First-principles data

Ru (0001), bare, reaction CCTBA → C12H9Co2O6* + H* (by C-H scission; CCTBA = dicobalt hexacarbonyl tert-butylacetylene) at a full inhibitor layer of (dimethylamino)trimethylsilane (bound by SiMe3(NMe2) → SiC5H14N* + ½ H2; 1.9 per nm²), less one molecule per cell,, at a gas pressure of 10 Pa, in a 1.57 nm² simulation cell
functional: transition-state theory on r²SCAN+rVV10
remark: not checked against measurements; an unconfirmed saddle; with estimated vibrations
log10 of the site-normalised net rate (s⁻¹) at 150 °C, parallel reactions not considered: 4.1
log10 of the site-normalised net rate (s⁻¹) at 250 °C, parallel reactions not considered: 4.1
log10 of the site-normalised net rate (s⁻¹) at 350 °C, parallel reactions not considered: 4.0